Compound & Symmetry & System & Theory & Remark & Result \\
\hline
Ni$_{3}$Mg$_{3}$As$_{4}$ & No. 160 & - & r2SCAN & - & average DOS within approximately ±0.4 eV of the Fermi level 0.413 states/eV per atom \\
ordered Ta$_{0.25}$Nb$_{0.75}$As$_{0.25}$P$_{0.75}$ & No. 25 & S$_{P}$ (next to 6 Nb), 8.33% S doping & PBE & doubtful: the average over energy may be far from the value at the Fermi level itself, and can even change the other way & average DOS within approximately ±0.4 eV of the Fermi level 0.260 states/eV per atom \\
Hf$_{5}$C$_{2}$N$_{3}$ & No. 12 & S$_{C}$, 1 out of 6 & rSCAN & - & average DOS within approximately ±0.4 eV of the Fermi level 0.245 states/eV per atom \\
ordered In$_{0.5}$Al$_{0.5}$P$_{0.5}$Sb$_{0.5}$ & No. 160 & Se$_{P}$, 1 out of 7 & PBEsol & - & average DOS within approximately ±0.4 eV of the Fermi level 0.161 states/eV per atom \\
B1 HfN & - & neutral C$_{i}$, 32 atoms per supercell & r2SCAN & - & average DOS within approximately ±0.4 eV of the Fermi level 0.251 states/eV per atom \\
Fe$_{3}$N & No. 182 & C$_{N}$, 25% C doping & r2SCAN & - & average DOS within approximately ±0.4 eV of the Fermi level 0.621 states/eV per atom; spin polarization around the Fermi energy -45.48 %; total spin moment m$_{s}$ of the cell 28.7 μ_B; largest single-site spin moment (m$_{max}$) 2.507 μ_B \\
Hg$_{3}$Li & No. 194 & Zn$_{Li}$, 1 out of 6 & PBEsol & - & average DOS within approximately ±0.4 eV of the Fermi level 0.261 states/eV per atom \\
Al$_{5}$Ni$_{2}$ & No. 139 & Zn$_{Al}$ (4-fold site), 10% Zn doping & PBEsol & - & average DOS within approximately ±0.4 eV of the Fermi level 0.357 states/eV per atom \\
LaCo2Ge & R-3m & neutral Ge vacancy, 32-atom cell & LDA & - & average DOS within approximately ±0.4 eV of the Fermi level 1.018 states/eV per atom \\
costibite (CoSbS) & - & neutral S$_{Sb}$, 24 atoms per supercell & r2SCAN & - & average DOS within approximately ±0.4 eV of the Fermi level 0.255 states/eV per atom \\
VTi$_{3}$Si$_{4}$ & No. 47 & - & r2SCAN & - & average DOS within approximately ±0.4 eV of the Fermi level 0.588 states/eV per atom \\
rock-salt TaC & Fm-3m & neutral Ta vacancy, 32-atom cell & PBE & - & average DOS within approximately ±0.4 eV of the Fermi level 0.312 states/eV per atom \\
ordered W$_{0.5}$Mo$_{0.5}$Te$_{2}$ & No. 11 & Sb$_{Te}$ (site 1 of 4), 12.5% Sb doping & PBE+rVV10L & - & average DOS within approximately ±0.4 eV of the Fermi level 0.338 states/eV per atom \\
Ge$_{5}$Si$_{2}$C & No. 156 & - & PBE & - & average DOS within approximately ±0.4 eV of the Fermi level 0.099 states/eV per atom \\
Ge$_{6}$SiC & No. 156 & - & r2SCAN & - & average DOS within approximately ±0.4 eV of the Fermi level 0.076 states/eV per atom \\
IrCo2NiAl4 & Pmmm & - & TPSS & - & average DOS within approximately ±0.4 eV of the Fermi level 0.383 states/eV per atom; spin polarization around the Fermi energy 18.80 %; largest single-site spin moment (m$_{max}$) 0.535 μ_B \\
TaNb3 & Fm-3m & - & PBEsol & - & average DOS within approximately ±0.4 eV of the Fermi level 1.333 states/eV per atom; maximum zone-centre vibrational frequency of the computational cell 212.6 cm-1; ΔE$_{mix}$ vs. Im$\bar{3}$m Nb and Im$\bar{3}$m Ta 1.014 meV/atom \\
TiHf$_{2}$CN$_{2}$ & No. 44 & - & PBEsol & - & average DOS within approximately ±0.4 eV of the Fermi level 0.302 states/eV per atom \\
OsZrP & No. 157 & - & LDA & doubtful: the average over energy may be far from the value at the Fermi level itself, and can even change the other way & average DOS within approximately ±0.4 eV of the Fermi level 0.477 states/eV per atom \\
Nb2CuAl & Pmmm & neutral Nb-on-Cu antisite, 32-atom cell & AM05 & - & average DOS within approximately ±0.4 eV of the Fermi level 0.646 states/eV per atom \\
ordered W$_{0.75}$Mo$_{0.25}$Si$_{2}$ & No. 65 & As$_{Si}$ (next to 1 Mo, 5 Si and 4 W), 1 out of 24 & r2SCAN & - & average DOS within approximately ±0.4 eV of the Fermi level 0.122 states/eV per atom \\
Al$_{4}$MoTi & No. 38 & W$_{Ti}$, -1% biaxial strain in the (010) plane (indexed on the ordered cell), 16.7% W doping & PBEsol & - & average DOS within approximately ±0.4 eV of the Fermi level 0.612 states/eV per atom \\
Hf$_{8}$C$_{3}$N$_{5}$ & No. 2 & - & PBEsol & - & average DOS within approximately ±0.4 eV of the Fermi level 0.271 states/eV per atom \\
AlNb$_{2}$C MAX phase & No. 194 & - & r2SCAN & - & average DOS within approximately ±0.4 eV of the Fermi level 0.355 states/eV per atom \\